- monoclinic Mg2Te3Zn (Cc, monoclinic), wavelength: 355, thickness: 2000, diameter: 80, bias: 5, gap: HSE06, bands: semilocal, hole mobility: 270, shift: 0.58: a device simulation on DFT inputs (remark: with an input set by hand) μ_p in the photodiode 270.0 cm²/(V s)